Computed values

| Formula | Symmetry | System | Theory | Remark | Result | lab value |
|---|---|---|---|---|---|---|
| SrAl₄O₇ (strontium aluminum oxide) | C2/c, monoclinic | In on the Sr site (In_Sr), 1 in every 4 substituted | r2SCAN+rVV10 | - | M_tot per cell 1 Bohr magnetons; maximum spin magnetic moment on a single atom 0.314 Bohr magnetons | - |
| akimotoite (MgSiO₃) | - | Zn on the Mg site (Zn_Mg), 1 in every 8 substituted | HISS | - | calculated maximum gap around the Fermi energy 8.911 eV; calculated energy separation between the highest filled and lowest empty states 8.911 eV | undoped MgSiO3 (enstatite, Pbca): band gap 8.8 eV (300 K, normal-incidence specular reflectance) |
| NbMo intermetallic | Fd3̄m, cubic | - | HISS | - | calculated energy band gap 0.0 eV | - |
| BaWO4 | C2/c | Ge substituting for O, 1 in 16 | DFT-HSE06 | doubtful: the cells may differ in a second way, such as a distortion that only some of them made, so their differences needn't come from the stated change | calculated maximum gap around the Fermi energy 2.006 eV; calculated energy separation between the highest filled and lowest empty states 1.843 eV | - |
| CaCo2SiP | I4mm | Rh substituting for Co, 1 in 10 | DFT-r2SCAN | - | density of electronic states g(E) within roughly 0.4 eV on either side of the Fermi level 0.551 states/eV per atom | - |
| HfSnS3Se | P3m1 | P substituting for S (site 4 of 6), 1 in 18 | r2SCAN+D3(BJ) | - | M_tot per cell 1 Bohr magnetons; maximum spin magnetic moment on a single atom 0.455 Bohr magnetons | - |
| Rh₂Cs₂SeS₃ | Cm, monoclinic | - | DFT-r2SCAN | - | atomic volume 23 Å³ per atom | - |
| LaYCu₂O₄ (lanthanum yttrium copper oxide) | P3̄m1, trigonal | (112̄0) facet, slab thickness = 9.2 Å | DFT-HSE06 | - | calculated minimum direct band gap 3.399 eV | - |
| CdI2-type SiS₂ | - | Zn on the Si site (Zn_Si), 1 in every 9 substituted | rev-vdW-DF2 | - | substitution energy E_sub 2.0 eV | - |
| VTi₃C₂N₂ | Cm, monoclinic | - | DFT-r2SCAN | - | min. internuclear distance 2.044 Å | - |
| La₂AuSb₄ (lanthanum gold antimonide) | P4̄m2, tetragonal | - | DFT-r2SCAN | - | density of electronic states g(E) within roughly 0.4 eV on either side of the Fermi level 0.428 states/eV per atom | - |
| Ag2PbBr4 | C2/m | (010) surface, 11.2 Å film | DFT (LDA) | - | ionization energy 6.1 eV | - |
| ScGe₂ (scandium germanide) | Cmcm, orthorhombic | (001) facet, slab thickness = 7.6 Å | DFT-r2SCAN | - | mean nearest-neighbour distance 2.611 Å; film thickness (nucleus to nucleus) 5.942 Å; min. internuclear distance 2.482 Å | - |
| KLiMgO₂ (potassium lithium magnesium oxide) | C2/m, monoclinic | (110) facet, slab thickness = 9.5 Å | DFT-PBEsol | - | electron affinity 1.7 eV | - |
| InGeTe3 | P21/m | - | DFT-PBEsol | - | lattice constant a 5.588 Å; length of lattice vector b 4.246 Å; unit-cell parameter c 12.63 Å; ρ 6.338 g cm⁻³; mean nearest-neighbour distance 2.800 Å; β angle of the conventional unit cell 94.11 deg | - |
| FrRhF₆ (francium rhodium fluoride) | R3̄, rhombohedral | (112̄0) facet, slab thickness = 12.0 Å | DFT-r2SCAN | - | electron affinity 7.5 eV | - |